Simulation summary

[r2SCAN meta-GGA] YInSe₂ (R3m): m_h* (harmonic average over directions) = 0.255 m_0